compound; space group; system; theory; remark; result
Ni4Ag3In3; P-3m1, #164; neutral nickel self-interstitial, 30-atom host supercell; DFT (PBEsol); -; D(E) averaged from about 0.4 eV below to about 0.4 eV above EF 0.568 states/eV per atom
Ti2NbGe2; P4/mbm, #127; neutral germanium vacancy, vs. pure elements, 40 atoms/cell; OFR2; doubtful: it includes the strain energy of another functional's geometry; formation energy E_f 3.2 eV
A15 niobium stannide; Pm-3n, #223; -; PBEsol+DMFT; -; "largest persistent d-electron local moment in the paramagnet 0.167 μB; largest equal-time local magnetic moment of any d shell 1.747 μB"
δ′-dititanium nitride(101) surface; I4_1/amd, #141; thickness t = 7.4 Å; DFT (r2SCAN); -; work function 2.8 eV
Cr16Si2Al9; Fmm2, #42; far configuration; DFT (PBEsol); -; "D(E) averaged from about 0.4 eV below to about 0.4 eV above EF 0.795 states/eV per atom; pair interaction energy (negative = attractive) 0.091 eV"
orthorhombic ytterbium(III) fluoride(010) surface; -; thickness t = 6.8 Å; DFT (r2SCAN); -; work function 8.5 eV
La4SnAsS2; P2/m; Pb substituting for As, 1 in 4; HISS; -; D(E) averaged from about 0.4 eV below to about 0.4 eV above EF 0.233 states/eV per atom
Ba2HgAsSb; P2_1/m, #11; -; SCAN; -; hole conductivity effective mass (directional harmonic mean) 0.108 m_e
YIr2GaSi; P4/nmm; (100) surface, 8.1 Å film; r2SCAN+SOC; -; D(E) averaged from about 0.2 eV below to about 0.2 eV above EF 0.591 states/eV per atom
Sr2Sb2Te; -; slab cut parallel to the (101) plane, thickness ≈ 12 Å, indices referred to the ordered cell, As substituted for the outermost Sb; DFT (LDA); -; work function 2.4 eV
NbRu5Al4; P4/mmm; -; DFT (r2SCAN); -; "lattice parameter along the a axis 3.043 Å; c lattice constant 14.96 Å; crystallographic density Dx 8.468 g/cm3; average distance from each atom to its closest neighbor 2.603 Å; minimum atomic pair distance r_min 2.566 Å"
La2FeGa10; Fmmm, #69; zinc-on-gallium substitution (site 2 of 4), 1 of 20 replaced; DFT (PBEsol); not the ground state; "D(E) averaged from about 0.4 eV below to about 0.4 eV above EF 0.456 states/eV per atom; spin polarization ratio near the Fermi energy -36.00 %; total magnetic moment per cell 2.271 μB; largest single-site spin moment (m_max) 1.219 μB"
Zr3Ir; C2; Co substituting for Ir, 1 in 8; DFT (r2SCAN); -; D(E) averaged from about 0.4 eV below to about 0.4 eV above EF 1.097 states/eV per atom
BaZrO3 (barium zirconium oxide); R-3c, #167; (11-20) slab, thickness t = 11.8 Å; rigid-ion Morse (force field); doubtful; specific surface energy 2.1 J m⁻²
Mn2CoAl; F-43m, #216; hafnium-on-manganese substitution (next to 4 Co and 4 Mn), 1 of 16 replaced; r2SCAN+rVV10; -; "total magnetic moment per cell 61 μB; largest single-site spin moment (m_max) 3.734 μB"
L12 Ni3In; -; -; HISS; doubtful: the run may have ended in a false, metastable or unconverged electronic or spin state; magnetic moment 0.3 μ_B/atom
HfZrTi2Nb4Ge4; Amm2; -; DFT (r2SCAN); -; "crystallographic density Dx 8.023 g/cm3; average distance from each atom to its closest neighbor 2.700 Å; c lattice constant 14.62 Å; mean separation ⟨d⟩ between hafnium and its 5 closest neighbors 2.741 Å; mean separation ⟨d⟩ between zirconium and its 5 closest neighbors 2.744 Å"
Cu2GeTe3 (copper germanium telluride); Fdd2, #43; neutral germanium vacancy, vs. pure elements, 24 atoms/cell; MACE-MPA-0 (machine-learned potential); -; formation energy E_f 1.1 eV
BaRh3Ge2; Imma, #74; neutral rhodium vacancy (site 1 of 2), 36-atom host supercell; optB88-vdW; -; D(E) averaged from about 0.4 eV below to about 0.4 eV above EF 0.405 states/eV per atom
L12-ordered AgCu3(111) surface; -; thickness t = 4.3 Å; LDA (VWN); doubtful: it includes the strain energy of another functional's geometry; specific surface energy 1.6 J m⁻²
Mo3Pt2Cu3; P-4m2, #115; gallium-on-platinum substitution (next to 8 Cu and 4 Mo), 1 of 8 replaced; DFT (r2SCAN); -; "lattice parameter along the a axis 3.911 Å; c lattice constant 7.365 Å; mean dopant-site bond length (CN = 12) 2.697 Å; change in cell volume per atom 0.002 %"
Cu9ZnGa2; P4/mmm; neutral Cu-on-Ga antisite, 48-atom cell; DFT (r2SCAN); -; D(E) averaged from about 0.4 eV below to about 0.4 eV above EF 0.283 states/eV per atom
W2MoSiC4; P3m1, #156; germanium-on-carbon substitution (next to 3 Mo and 1 W), 1 of 16 replaced; v2-sregTM; -; D(E) averaged from about 0.4 eV below to about 0.4 eV above EF 0.454 states/eV per atom
Ta4NbC4(001) surface; I4/m, #87; thickness t = 8.9 Å; rMS-RPBEl; -; work function 3.5 eV